Calculated properties

r2SCAN+rVV10 run on Cu2AlBS4 (I-4), temperature: 100 finished: lattice thermal conductivity in its best direction at 100 K by the Boltzmann equation in r2SCAN = 39.19 W/(m K), mean lattice thermal conductivity with one isotope of each element at 100 K by the Boltzmann equation in r2SCAN = 36.19 W/(m K), share of the heat-carrying phonons' scattering that is by four-phonon collisions at 100 K by the Boltzmann equation in r2SCAN = 2.7 %, free path beyond which half of the heat is carried at 100 K by the Boltzmann equation in r2SCAN = 925.6 nm, lattice thermal conductivity along a at 100 K by the Boltzmann equation in r2SCAN = 33.42 W/(m K), lattice thermal conductivity along b at 100 K by the Boltzmann equation in r2SCAN = 33.42 W/(m K)